Task: estimate the r2SCAN result for KNaLiVSe₄ (I-4) (remark: doubtful: the cell and its end members may not have kept one structure).
Answer: energy of mixing from KNa2VSe4 and KLi2VSe4 in the I-42m structure -6.381 meV/atom